Computed values

| crystal | system | theory | remark | result |
|---|---|---|---|---|
| amorphous Ga-Zn oxide (Ga:Zn = 5:1) | Ga atom (bonded to 5 O at 1.82 to 2.17 Å), defect-free, quenched sample 1 | r2SCAN | such values missed their lab check; a learned potential made the glass | quadrupole coupling C_Q of ⁷¹Ga -17.5 MHz; field-gradient asymmetry η 0.81 |
| amorphous InGaZnO4 with a low mass density of 5.24 g cm⁻³ | Ga atom (bonded to 4 O; 3.94 Å from the defect) (the lower in coupling of 2 such) at interstitial H (charge +1; as a hydroxyl; nearest metals Zn at 2.7 Å, Zn at 2.7 Å, Zn at 2.7 Å, Zn at 3.5 Å and In at 3.8 Å) | LAK on r2SCAN geometries | such values missed their lab check; a learned potential made the glass | quadrupole coupling C_Q of ⁷¹Ga -30.2 MHz |
| amorphous In-Ga oxide (In:Ga = 1:1) | Ga atom (bonded to 4 O; 3.29 Å from the defect) at an O vacancy holding one H (charge -1; as H on metal; the missing O was bonded to 2 In and 1 Ga; nearest metals Ga at 1.7 Å, In at 2.3 Å, In at 2.4 Å, Ga at 3.1 Å and In at 3.2 Å) | r2SCAN | such values missed their lab check; a learned potential made the glass; metals trap two of the electrons, and in HSE06 such forms are almost never as stable as charge +1 | quadrupole coupling C_Q of ⁷¹Ga 15.6 MHz; field-gradient asymmetry η 0.41 |
| amorphous oxide with a metal composition of In:Ga:Zn = 1:4:1 | Ga atom (bonded to 4 O; 2.79 Å from the defect) at an O vacancy holding two H (charge +2; as one H on metal and a hydroxyl; the missing O was bonded to 1 In and 2 Ga; nearest metals Ga at 1.6 Å, Ga at 2.0 Å, In at 2.6 Å, Ga at 3.2 Å and Ga at 3.3 Å) | LAK on r2SCAN geometries | such values missed their lab check; a learned potential made the glass | quadrupole coupling C_Q of ⁷¹Ga 17.5 MHz |
| amorphous oxide with a metal composition of In:Ga:Zn = 1:3:2 | Ga atom (neighbours O at 1.81, 1.82, 1.87 and 1.91 Å; nearest metal Zn at 3.08 Å; 2.39 Å from the defect) at interstitial H (charge +1; as a hydroxyl; nearest metals Ga at 2.4 Å, Zn at 2.5 Å, Ga at 2.9 Å, In at 3.0 Å and In at 3.0 Å) | r2SCAN | such values missed their lab check; a learned potential made the glass | quadrupole coupling C_Q of ⁷¹Ga 15.9 MHz; field-gradient asymmetry η 0.83 |
| amorphous oxide with a metal composition of In:Ga:Zn = 5:1:3 | Ga atom (bonded to 4 O; 3.91 Å from the defect) at interstitial H (charge -1; as H on metal; nearest metals Zn at 1.7 Å, Zn at 1.8 Å, Zn at 1.9 Å, In at 3.3 Å and In at 3.3 Å) | HSE06 on r2SCAN geometries | such values missed their lab check; a learned potential made the glass; usually not the lowest form at this charge | quadrupole coupling C_Q of ⁷¹Ga 11.9 MHz |
| amorphous In-Ga-Zn oxide (In:Ga:Zn = 1:1:2) | Ga atom (bonded to 5 O; to 4 O without the defect; 2.50 Å from the defect) at interstitial H (charge -1; as a hydroxyl; nearest metals Zn at 2.3 Å, Zn at 2.3 Å, Ga at 2.5 Å, Ga at 2.8 Å and In at 3.0 Å) | r2SCAN | such values missed their lab check; a learned potential made the glass; metals trap two of the electrons, and in HSE06 such forms are almost never as stable as charge +1 | quadrupole coupling C_Q of ⁷¹Ga -10.1 MHz; field-gradient asymmetry η 0.74 |
| amorphous In-Ga-Zn oxide (In:Ga:Zn = 2:1:1) | Ga atom (bonded to 4 O; 3.61 Å from the defect) at interstitial H (charge -1; as H on metal; nearest metals In at 1.8 Å, In at 1.9 Å, Ga at 2.8 Å, In at 3.4 Å and Ga at 3.5 Å) | LAK on r2SCAN geometries | such values missed their lab check; a learned potential made the glass; usually not the lowest form at this charge | quadrupole coupling C_Q of ⁷¹Ga 21.2 MHz |
| amorphous In-Ga-Zn oxide (In:Ga:Zn = 2:2:1) | Ga atom (bonded to 4 O at 1.82 to 1.89 Å) (the lower in coupling of 2 such), defect-free, quenched sample 4 | r2SCAN | such values missed their lab check; a learned potential made the glass | quadrupole coupling C_Q of ⁷¹Ga 9.9 MHz; field-gradient asymmetry η 0.28 |
| amorphous In-Ga-Zn oxide (In:Ga:Zn = 1:2:1) | Ga atom (bonded to 4 O; 2.52 Å from the defect) at interstitial H (charge -1; as a hydroxyl; nearest metals Ga at 2.5 Å, Ga at 2.6 Å, Ga at 2.9 Å, Ga at 3.0 Å and Zn at 3.2 Å) | HSE06 on r2SCAN geometries | such values missed their lab check; a learned potential made the glass; metals trap two of the electrons, and in HSE06 such forms are almost never as stable as charge +1 | quadrupole coupling C_Q of ⁷¹Ga 17.6 MHz |
| amorphous oxide with a metal composition of In:Ga:Zn = 3:1:2 | Ga atom (bonded to 4 O at 1.82 to 1.94 Å), pristine structure from quench run 4 | r2SCAN with semicore states | such values missed their lab check; a learned potential made the glass | quadrupole coupling C_Q of ⁷¹Ga 21.8 MHz |
| amorphous Ga2O3 | Ga atom (bonded to 4 O at 1.83 to 1.87 Å) (the highest in coupling of 3 such), defect-free, quenched sample 1 | LAK on r2SCAN geometries | such values missed their lab check; a learned potential made the glass | quadrupole coupling C_Q of ⁷¹Ga -13.0 MHz |
| amorphous In-Ga-O with In:Ga = 1:5 | Ga atom (bonded to 4 O; 3.49 Å from the defect) at interstitial H (charge -1; as H on metal; nearest metals Ga at 1.7 Å, In at 2.0 Å, Ga at 3.1 Å, Ga at 3.2 Å and Ga at 3.2 Å) | LAK on r2SCAN geometries | such values missed their lab check; a learned potential made the glass; usually not the lowest form at this charge; includes a lasting rearrangement of the glass | quadrupole coupling C_Q of ⁷¹Ga 27.9 MHz |
| amorphous In-Ga-O with In:Ga = 1:2 | Ga atom (bonded to 5 O; 3.77 Å from the defect) at an O vacancy holding one H (charge +1; as H on metal; the missing O was bonded to 4 Ga; nearest metals Ga at 1.8 Å, Ga at 2.0 Å, Ga at 2.2 Å, Ga at 2.2 Å and Ga at 3.3 Å) | LAK on r2SCAN geometries | such values missed their lab check; a learned potential made the glass | quadrupole coupling C_Q of ⁷¹Ga -14.3 MHz |
| amorphous In-Ga-O with In:Ga = 2:1 | Ga atom (bonded to 6 O; 3.63 Å from the defect) at an O vacancy holding one H (charge +1; as H on metal; the missing O was bonded to 2 In and 1 Ga; nearest metals In at 2.0 Å, In at 2.1 Å, Ga at 2.8 Å, In at 3.1 Å and Ga at 3.2 Å) | r2SCAN | such values missed their lab check; a learned potential made the glass; includes a lasting rearrangement of the glass | quadrupole coupling C_Q of ⁷¹Ga 24.0 MHz; field-gradient asymmetry η 0.64 |
| amorphous In-Ga-Zn oxide (In:Ga:Zn = 2:3:1) | Ga atom (bonded to 4 O; 2.72 Å from the defect) at interstitial H (charge +1; as a hydroxyl; nearest metals Ga at 2.6 Å, In at 2.6 Å, Ga at 2.7 Å, In at 2.8 Å and In at 3.0 Å) | LAK on r2SCAN geometries | such values missed their lab check; a learned potential made the glass | quadrupole coupling C_Q of ⁷¹Ga 15.8 MHz |
| amorphous oxide with a metal composition of In:Ga:Zn = 4:2:3 | Ga atom (bonded to 4 O and 1 H; to 4 O without the defect; 2.06 Å from the defect) at interstitial H (charge -1; as H on metal; nearest metals In at 1.9 Å, Ga at 2.0 Å, Ga at 2.1 Å, Ga at 2.8 Å and Zn at 3.4 Å) | r2SCAN | such values missed their lab check; a learned potential made the glass; usually not the lowest form at this charge | quadrupole coupling C_Q of ⁷¹Ga 19.3 MHz; field-gradient asymmetry η 0.83 |
| amorphous Ga-Zn oxide (Ga:Zn = 2:1) | Ga atom (bonded to 4 O; 3.76 Å from the defect) at an O vacancy holding one H (charge -1; as H on metal; the missing O was bonded to 2 Ga and 1 Zn; nearest metals Ga at 1.3 Å, Ga at 2.0 Å, Zn at 2.1 Å, Ga at 3.1 Å and Ga at 3.3 Å) | HSE06 on r2SCAN geometries | such values missed their lab check; a learned potential made the glass; metals trap two of the electrons, and in HSE06 such forms are almost never as stable as charge +1 | quadrupole coupling C_Q of ⁷¹Ga 22.7 MHz |